Crystal	Case	Theory	Remark	Initial-state Zn 1s core-level shift (CLS) from the mean Zn binding energy in the defect-free film [eV]	Zn 1s binding energy shift in the initial-state approximation, relative to the same atom without the defect [eV]
amorphous InGaZnO4 quenched at 270 K/ps	Zn atom (bonded to 3 O; to 4 O without the defect; 1.69 Å from the defect) at an O vacancy (charge 0; the missing O was bonded to 2 In and 1 Zn; nearest metals Zn at 1.7 Å, In at 1.9 Å, In at 2.4 Å, Zn at 2.9 Å and Zn at 3.1 Å)	r2SCAN	not checked against measurements; a learned potential made the glass; with the core hole its sign may differ	0.63	0.75